DFT results

## Si, Ge on a lattice site complexed with the Si self-interstitial, charge +1, spin 1/2, about Cs symmetry, nucleus: Si with 3 Si at 2.37 to 2.39 Å and 1 Ge at 2.42 Å, 2.8 Å from the atom with the most spin
DD-PBE0 on HSE06 geometries results
remark: this charge is never the stable one
net spin on the atom (in its Voronoi cell): 0.013 electrons